DFT results

Crystal, Symmetry, Case, experiment, Method, Remark, Result
corundum-type diindium trioxide, -, -, "band gap 3.0 eV (corundum type, approximate)", r2SCAN+D3(BJ)+SOC, -, calculated band gap 1.9 eV
indium orthoniobate, No. 13, -, -, HSE12s+SOC, -, lowest optical phonon at the zone centre (negative if imaginary) 124.5 cm⁻¹
TaSiSb, P4/nmm, -, -, LDA, -, volume 18 Å³ per atom
Zr3Rh2PdAl3, No. 189, -, -, OFR2, -, volume 17 Å³ per atom
Ti2Ge, No. 140, -, -, HSE06, -, volume 16 Å³ per atom
Ba2SrNBi, No. 123, -, -, r2SCAN, -, volume 32 Å³ per atom
B2NP, No. 115, -, -, LDA, -, mean electron effective mass 0.33 electron masses
Ca2LaN2, No. 166, -, -, rVV10, -, volume 22 Å³ per atom
ordered In0.25Ga0.5Al0.25P, No. 111, -, -, r2SCAN, without LO-TO splitting, highest zone-center phonon frequency 422 cm⁻¹
Sr3AsIBr2, No. 123, -, -, HSE06, -, formation energy -1.9 eV per atom
barium diazide, No. 70, -, -, HISS, -, calculated band gap 5.5 eV
LiAl2TaO6, Pnnm, -, -, AK13, doubtful, mean electron effective mass 2.07 electron masses
MoAlSi, No. 43, -, -, HSE12s+SOC, -, density of states within about 0.2 eV of the Fermi level 0.422 states/eV per atom
Zr2Ta2CoIrSi4, C222, -, -, BEEF-vdW, -, volume 16 Å³ per atom
Tl2SiSe3, P-1, -, -, HSE06, -, volume 31 Å³ per atom
GaAlPN, No. 115, -, -, r2SCAN, -, density 3.891 g/cm³; mean distance to the nearest neighbour 2.076 Å; lattice constant a 3.507 Å; lattice constant c 9.833 Å; mean distance from the N site to its 4 nearest neighbours 2.017 Å
TaAlAg4, No. 216, -, -, HISS, -, volume 18 Å³ per atom
ordered InAs0.75P0.25, No. 8, -, -, BEEF-vdW, -, calculated band gap 0.0 eV
BeSiSb2, No. 122, -, -, LDA, -, volume 24 Å³ per atom
perovskite lanthanum indium oxide, -, "-2.25% uniaxial strain along [100], other dimensions held", -, HSE06, -, "calculated smallest direct gap 4.511 eV; energy relative to the unstrained cell 5.751 meV/atom; uniaxial stress, positive in tension -5.928 GPa"
rock-salt zinc monoxide, No. 225, -0.5% uniaxial strain along [001], "unstrained ZnO (rock salt, Fm-3m): density 6.91 g/cm³", HSE06, -, density 6.929 g/cm³; mean distance to the nearest neighbour 2.127 Å; shortest distance from Zn to its first shell of neighbours 2.127 Å; longest distance from Zn to its first shell of neighbours 2.141 Å; mean transverse strain 0.191 %
CrHfAs2, No. 164, -, -, HSE06, -, formation energy -0.8 eV per atom
YAgNiB2C, No. 119, -, -, r2SCAN, -, volume 12 Å³ per atom
ordered Cs0.5K0.5AgO2, No. 5, -, -, LDA, doubtful: it relaxed to a cell whose proportions differ from the given one's by over 8%, hole mass (harmonic mean over directions) 2.975 m_e; shear modulus (Hill average) 11.91 GPa; Young's modulus (Hill average) 31.96 GPa; highest zone-centre vibration of the computed cell 600.1 cm⁻¹; Poisson's ratio (Hill average) 0.342; longitudinal speed of sound in a polycrystal 3.325 km/s